Computed values

According to DFT (PBEsol), ZnMnSe2 [P-3m1] has an average DOS within approximately ±0.2 eV of the Fermi level of 0.332 states/eV per atom, a Fermi velocity averaged over the Fermi surface of 3.303 10⁵ m/s, a spin polarization near the Fermi level of 7.60 %, a GH of 19.37 GPa, a VRH Young's modulus of 53.19 GPa and an elastic stiffness constant C11 of 98.65 GPa.
According to vdW-DF-C09, the (001) surface of MnP-type NiSi [Pnma] (10.9 Å film) has an average DOS within approximately ±0.2 eV of the Fermi level of 0.358 states/eV per atom.